Computed values

Q: What does DFT-r2SCAN give for Ac2HfO5 (Pnma)?
A: The ρ_calc is 8.81 g/cm³ and the cohesive energy per atom is 7.16 eV/atom.

Q: What does DFT-r2SCAN give for CuMoO4-III (P-1)?
A: The ρ_calc is 5.56 g/cm³, the ΔE vs. competing phases is -7 meV per atom and the cohesive energy per atom is 5.13 eV/atom.